First-principles data

Task: estimate the harmonic transition-state theory on optB88-vdW//rev-vdW-DF2 result for the reaction Ir(MeCp)(chd)* → Ir(chd)* + (MeCp)* on Ir(211) (chd: 1,3-cyclohexadiene) (remark: the same calculation in rev-vdW-DF2 missed its lab check on barriers).
Answer: log10 of the forward rate constant in s⁻¹ at 200 °C 3.5, log10 of the forward rate constant in s⁻¹ at 300 °C 5.1, log10 of the forward rate constant in s⁻¹ at 400 °C 6.3, base-10 logarithm of the per-site reverse rate constant in s⁻¹ at 300 °C and unit coverages -6.9 and log10 of the reaction probability per gas-surface collision at 300 °C 0.0

Q: What does harmonic transition-state theory on rev-vdW-DF2 give for the reaction cyclo[CH(SiH2)CHCHCHCH]* → (Cp)* + SiH2* on Co/Si-terminated CoSi(100) (remark: this method missed its lab check on barriers)?
A: The log10 of the forward rate constant in s⁻¹ at 200 °C is 5.2, the log10 of the forward rate constant in s⁻¹ at 300 °C is 6.7, the log10 of the forward rate constant in s⁻¹ at 400 °C is 7.8 and the base-10 logarithm of the per-site reverse rate constant in s⁻¹ at 300 °C and unit coverages is 9.2.

Task: estimate the HSE result for tetragonal (P42/nmc) Hf0.75Zr0.25O2 with Ba on 3.12% of the cation sites and compensating vacancies on 1.56% of the O sites (stress-free, one quasi-random Hf23Zr8BaO63 cell) (remark: not checked against measurements; the tetragonal cell is distorted, and is tetragonal only on average).
Answer: mean electronic dielectric constant 4.50

Q: What does ωB97X-D3(BJ) give for gaseous Ta(OH)⁺ (quartet, cation of: hydroxotantalum) (remark: a ground state's spin is unsure)?
A: The distance between Ta and O is 1.780 Å.

Q: What does r²SCAN give for interstitial H (charge 0; as H on metal; nearest metals Zn at 1.8 Å, Zn at 2.0 Å, In at 2.4 Å, Zn at 2.6 Å and In at 3.0 Å) in a-InGaZnO (In:Ga:Zn = 1:1:4) (remark: not checked against measurements; a learned potential made the glass; the structure isn't a minimum in HSE06; this form is never the stable one in HSE06)?
A: The standard deviation of the complete electron paramagnetic resonance line shape from hyperfine coupling to indium, gallium and hydrogen nuclei is 12.2 mT, the standard deviation of the complete electron paramagnetic resonance line shape from hyperfine coupling to all indium, gallium and hydrogen nuclei but the single largest contributor is 6.3 mT and the PR_spin (fraction of cell, ≈160 atoms) is 0.054.

Task: estimate the PBE0-D3(BJ)/SMD//B3LYP-D4 with no outer waters and a literature proton hydration energy result for the formation of [Nb(SO4)(OH)3(H2O)2] from [NbO(OH)3(H2O)2], HSO4⁻ and H⁺ in aqueous solution with release of H2O (ligand, in any protonation state: sulfate) (remark: not checked against measurements, and ωB97M-V/SMD's mean absolute error on binding constants is 8.1 log units).
Answer: decimal logarithm of the equilibrium constant K at 25 °C 4.5

Task: estimate the r²SCAN with HSE06 band edges result for interstitial Ru in zinc-blende GeSi in F-43m (remark: a lower state may be missing).
Answer: 0–0 transition energy for electron capture starting from charge state +1 0.94 eV, lattice relaxation energy for electron capture by the +1 charge state 0.06 eV and emission FWHM at 300 K for electron capture in charge state +1 0.14 eV

Q: What does GGA-PBEsol give for the band of the antisymmetric Si-H stretch of SiH3 bonded to O (one mode per cell) at the reacting site after the step Hf-O-H* + SiH3(NiPr2) → Hf-O-SiH3* + HNiPr2 (earlier: HfCl4 binds at O-H and loses Cl as HCl, then H2O replaces the grafted group's Cl with OH, releasing HCl (three times)) on hydroxylated α-cristobalite SiO2(101) (single silanols, 4.9 OH/nm²) (1.6 nm² surface cell) (remark: not checked against measurements; the product may have lower forms; rough, from few k-points)?
A: The IR band intensity per simulation cell (sum over both field directions parallel to the surface) is 55 km/mol.